cubic LiNbOsGe (space group F$\bar{4}$3m) by N12 => bulk modulus 202 GPa
monoclinic MgPb$_3$Sn$_2$Te$_6$ (space group C2/m) by HSE06 hybrid DFT => shortest distance from Mg to its first shell of neighbours 3.004 Å, longest distance from Mg to its first shell of neighbours 3.073 Å